First-principles data

Calculations on Sb(Ti) in tetragonal Ti₂GeO₆ (space group P4₂/mnm) (1 in 8) with DFT-PBEsol (remark: doubtful) yield a total spin magnetic moment of the cell of 0.207 μ_B and a maximum spin magnetic moment on a single atom of 0.028 μ_B.
Calculations on In(Si) (site 5 of 7) in 21R-silicon carbide (14.3% In) with DFT-r2SCAN (remark: doubtful) yield a total spin magnetic moment of the cell of 0.235 μ_B and a maximum spin magnetic moment on a single atom of 0.155 μ_B.
Calculations on a neutral Ba vacancy (site 1 of 2) in BaWN3 (space group P1) (30-atom cell) with DFT-r2SCAN (remark: doubtful: the run may have ended in a false, metastable or unconverged electronic or spin state) yield a total spin magnetic moment of the cell of 0.000 μ_B.
Calculations on V(O)[0] in tetragonal PrZnSbO (space group P4/nmm) (32-atom cell) with MVS yield a total spin magnetic moment of the cell of 18 μ_B.
Calculations on Hf(Ta) in wolframite-type scandium tantalate (25% Hf) with r2SCAN+D3(BJ) yield a total spin magnetic moment of the cell of 1 μ_B and a maximum spin magnetic moment on a single atom of 0.160 μ_B.
Calculations on Cl(Te) in tetragonal Rb₅NaO₂Te (space group P4/mmm) (1 in 4) with DFT-r2SCAN (remark: doubtful: the moment doesn't fit the electron count, so bands are partly filled on this k-mesh) yield a total spin magnetic moment of the cell of 0.750 μ_B and a maximum spin magnetic moment on a single atom of 0.012 μ_B.
With PBE0, we obtain for Zn(In) (6-fold site) in brownmillerite barium indate (1 in 8) (remark: doubtful) a total spin magnetic moment of the cell of 0.500 μ_B and a maximum spin magnetic moment on a single atom of 0.116 μ_B.
With r2SCAN+rVV10, we obtain for a neutral Se vacancy (site 1 of 2) in MnGa2S2Se2 (space group P1) (35-atom cell) a total spin magnetic moment of the cell of 25 μ_B and a maximum spin magnetic moment on a single atom of 4.442 μ_B.
Calculations on Hᵢ[0] in stillwellite-type strontium borophosphate (24-atom cell) with optB88-vdW yield a total spin magnetic moment of the cell of 1 μ_B.
With AK13, we obtain for Hᵢ[0] in monoclinic MnZn₂O₃ (space group Cc) (36-atom cell) (remark: doubtful) a total spin magnetic moment of the cell of 0.038 μ_B and a maximum spin magnetic moment on a single atom of 4.501 μ_B.
With DFT-r2SCAN, we obtain for a neutral Sr-on-La antisite in SrLa2RuO6 (space group R-3) (30-atom cell) a total spin magnetic moment of the cell of 7 μ_B and a maximum spin magnetic moment on a single atom of 1.751 μ_B.
With DFT-r2SCAN, we obtain for Mo(V) in trigonal Sr₃MgV₂O₉ (space group P-3m1) (1 in 6) a total spin magnetic moment of the cell of 1 μ_B and a maximum spin magnetic moment on a single atom of 0.226 μ_B.